When Ru(hfac)2(CO)2 adsorbed on Ru(0001) precovered with 5.0 O per nm² (1.59 nm² cell, hfac: hexafluoroacetylacetonate) is calculated with rev-vdW-DF2, the d<sub>max</sub>(Ru-O) within the adsorbate is 2.16 Å, the largest C-C bond length inside the adsorbate is 1.54 Å and the d<sub>max</sub>(C-F) within the adsorbate is 1.40 Å.